DFT results

formula & space group & case & theory & cell volume per atom [Å3/atom] \\
\hline
Zn2InSb2 & I4/mmm & -2.4% biaxial strain in the (110) plane & HSE & 24.9 \\
Sn4AtI7 & Cm & - & DFT-LDA & 38.6 \\